Computed values

When Sc₄SbAs₂Se [P2/m, monoclinic] is calculated with r2SCAN, the DOS(EF) is 0.27 per eV per atom.
When NiAl [C2/m, monoclinic] is calculated with r2SCAN, the occupation n_3d per Ni atom is 8.9, the normalized first moment of the occupied Ni 3d projected density of states about EF is -2.22 eV, the occupation n_3p per Al atom is 2.3 and the normalized first moment of the occupied Al 3p projected density of states about EF is -3.90 eV.
When YGe₂TaO₈ [I4̄m2, tetragonal] is calculated with r2SCAN, the EFG tensor eigenvalue Vzz for Y is 11.6 ×10²¹ V/m², the Y quadrupolar asymmetry parameter ηQ is 0.00, the EFG tensor eigenvalue Vzz for Ta is -1.50 ×10²¹ V/m², the Ta quadrupolar asymmetry parameter ηQ is 0.00, the Ta quadrupolar coupling magnitude is 115 MHz and the highest NQR transition frequency for Ta is 24.7 MHz.
When C₁₅H₈Br₂N₂ [P1̄, triclinic] is calculated with r²SCAN+rVV10, the shear modulus is 3.3 GPa, the Young's modulus is 9.0 GPa, the Poisson's coefficient ν is 0.35, the density ρ is 1.93 g cm⁻³, the bulk modulus under hydrostatic loading is 9.0 GPa and the universal elastic anisotropy (AU) is 3.6.